Computed values

(1 1 0) B3 Pd16 surface in C2/c | r²SCAN | WF 4.78 eV
(1 0 1) Li1 Os4 Ta5 surface in C2/m | r²SCAN | WF 4.60 eV
(0 0 1) Co3 Fe1 La4 Si4 surface in P-42m | r²SCAN | WF 2.17 eV
La2NS in R-3m, (01-15) surface | r²SCAN | WF 1.91 eV
(1 0 0) Ga1 Os4 Sc5 surface in Cmmm | r²SCAN | WF 4.05 eV
lanthanum pentanickel (LaNi5) in P6/mmm, (21-30) surface | LDA | WF 3.90 eV; vs observed: LaNi5 (phase not stated): work function = 3.47 eV (1200 to 1450 K, thermionic, at maximum emission current, thermionic emission)
(0001) Ba3 Pt2 surface in R-3 | r2SCAN+rVV10 | WF 2.24 eV
(1 1 0) Ru2 V1 Y1 surface in Fm-3m | r²SCAN | WF 3.54 eV
hafnium tritelluride (HfTe3) in P2_1/m, (0 0 1) surface | r2SCAN+rVV10 | WF 5.04 eV
Sc2Os in Pnma, (101) surface | r²SCAN | WF 3.55 eV
(0001) Cd1 Ga3 Ge1 Y2 surface in P-3m1 | GGA-PBEsol | WF 3.72 eV
(0 0 1) Ac1 Ge1 Ni1 surface in P4/nmm, non-spin-polarized | GGA-PBEsol | WF 2.35 eV
(1 1 0) ordered RhIn0.5Al0.5 surface in P4/mmm | r²SCAN | WF 4.60 eV
(0 1 3) N3 Nb2 surface in Pnma | r²SCAN | WF 4.36 eV
(2 1 3) Co1 Fe2 surface in P4/mmm | r²SCAN | WF 4.17 eV
(0001) Au4 N2 Ti3 surface in P-3m1 | r²SCAN | WF 4.88 eV
(0 1 0) Au4 Mg7 Pt23 surface in Cmmm | r²SCAN | WF 4.70 eV
(1 0 2) Co1 Cu2 Ga7 surface in P4/mnc, non-spin-polarized | r²SCAN | WF 4.39 eV
(2 0 -1) Hf2 Os1 Si2 surface in C2/m | r²SCAN | WF 3.78 eV
(1 1 0) Al2 C1 Nb3 surface in P4_132 | r²SCAN | WF 4.06 eV
(1 0 2) As4 Cr1 In2 Sn1 surface in I-42m | r2SCAN+rVV10 | WF 4.74 eV
Hf2In in P63/mmc, (20-23) surface | r²SCAN | WF 4.02 eV
(01-12) I1 Mo3 Te3 surface in R-3 | r²SCAN | WF 4.83 eV
(1 1 1) O11 Pb3 Ru3 surface in Pn-3 | r²SCAN | WF 5.87 eV
(0 0 1) B3 Co1 Fe2 surface in P-1 | r²SCAN | WF 5.20 eV
(0 1 3) Al2 Ti1 surface in Immm | r²SCAN | WF 4.20 eV
PdBi in P63/mmc, (21-30) surface | r2SCAN+rVV10 | WF 4.39 eV
(0 2 1) Ir2 Ru3 V1 surface in Cmcm | r²SCAN | WF 4.99 eV
(1 3 1) Au4 Pd5 Sn1 surface in Cmmm | r²SCAN | WF 4.89 eV
(1 0 1) theta-copper dialuminide surface in I4/mcm | GGA-PBEsol | WF 4.56 eV
(11-28) Au1 K2 surface in P6_3/mmc | r2SCAN+rVV10 | WF 2.15 eV
titanium diarsenide (TiAs2) in I4/mcm, (1 1 2) surface | r²SCAN | WF 4.90 eV